We ran rev-vdW-DF2 on a parallel bilayer of BN sliding from Ab Bc to Ab Ca stacking (at -2% biaxial strain, sites lettered from the bottom, anions in capitals) (remark: not checked against measurements; this method probably binds layers somewhat too strongly) and found that its interlayer E_bind is 20.53 meV Å⁻², its sliding energy barrier is 3.83 meV per unit cell and its interlayer sliding barrier per unit area is 0.731 meV Å⁻².